First-principles data

- K-Cd-Pb compound K2CdPb (space group Cmcm), free holes: HSE06 + SOC Seebeck coefficient at 900 K (doping 1e+18 per cm³) -99 μV/K, Seebeck coefficient at 900 K (doping 1e+19 per cm³) -55 μV/K, Seebeck coefficient at 900 K (doping 1e+20 per cm³) 231 μV/K, Seebeck coefficient at 900 K (doping 1e+21 per cm³) 163 μV/K
- thallium chromate (space group C2/m): r²SCAN highest phonon frequency 942 cm-1, highest longitudinal phonon frequency at gamma 942 cm-1, mean phonon frequency 299 cm-1, Debye temperature of the mean phonon frequency 573 K, widest phonon gap 456 cm-1, zero point energy 55.5 meV/atom
- post-perovskite CaPtO3, free holes: r2SCAN + SOC Seebeck coefficient at 300 K (doping 1e+18 per cm³) 772 μV/K, Seebeck coefficient at 300 K (doping 1e+19 per cm³) 574 μV/K, Seebeck coefficient at 300 K (doping 1e+20 per cm³) 376 μV/K, Seebeck coefficient at 300 K (doping 1e+21 per cm³) 182 μV/K
- MgRuSn4 (space group I4/mcm): r²SCAN rms displacement along one axis at 298 K (Mg) 0.101 Å, rms displacement along one axis at 298 K (Ru) 0.070 Å, rms displacement along one axis at 298 K (Sn) 0.084 Å
- SrCaMgAsP (space group Cmc21): HSE06 + SOC undoped Seebeck coefficient (900 K) -406 μV/K
- Tl3Ca2USe6 (thallium calcium uranium selenide) (space group C2/m): r2SCAN+rVV10 mean phonon frequency 111 cm-1, Debye temperature of the mean phonon frequency 212 K, widest phonon gap 6 cm-1, zero point energy 20.6 meV/atom, isochoric specific heat at 298 K 0.207 J/(g K)
- AuRhS2 (space group R-3m): r²SCAN electron Frohlich coupling 0.052, electron polaron binding 0.65 meV, electron polaron mass 0.35 m_e, hole Frohlich coupling 0.093, hole polaron binding 1.1 meV, hole polaron mass 0.83 m_e
- thorium(IV) nitride (space group R-3m), at 300 K: r²SCAN cubic forces at classical thermal displacements percent of harmonic 12, four phonon percent of heat carrying phonons scattering 10, tunnelling percent of conductivity 6
- Ag5AuF8 (space group I-4): r²SCAN electron Frohlich coupling 5.73, hole Frohlich coupling 5.81, mean longitudinal polar phonon 26 meV
- TiP2S6 (space group Fdd2), electrons as charge carriers: r2SCAN + SOC (remark: The undoped crystal's own electrons and holes change the coefficient by 10 μV/K or more up to 10¹⁸ per cm³ at 900 K, and the second set's often at heavier doping and lower temperature too. Those values hang on the gap, and on giving electrons and holes the same relaxation time. r2SCAN usually makes a gap too narrow. HSE06 gives these bands a gap of 2.37 eV) Seebeck coefficient at 300 K (doping 1e+18 per cm³) -705 μV/K, Seebeck coefficient at 300 K (doping 1e+19 per cm³) -507 μV/K, Seebeck coefficient at 300 K (doping 1e+20 per cm³) -310 μV/K, Seebeck coefficient at 300 K (doping 1e+21 per cm³) -123 μV/K
- MgScO(BO3) (space group Pmc21): r²SCAN (remark: signs depend on the cell's orientation) piezoelectric strain coefficient (d15) -3.4 pC/N, piezoelectric strain coefficient (d24) 3.4 pC/N, piezoelectric strain coefficient (d31) -1.1 pC/N, piezoelectric strain coefficient (d32) 1.8 pC/N, piezoelectric strain coefficient (d33) -1.0 pC/N
- CoAs2O4 (space group P42/m), at 300 K: r2SCAN+U lattice thermal conductivity 5.4 W/(m K), isotopically pure lattice thermal conductivity 5.4 W/(m K), lattice thermal conductivity in 100 nm grains 3.6 W/(m K), lattice thermal diffusivity 2.4 mm²/s, isochoric heat capacity 2.28 MJ/(m³ K), heat capacity weighted anharmonic linewidth percent of frequency 1.8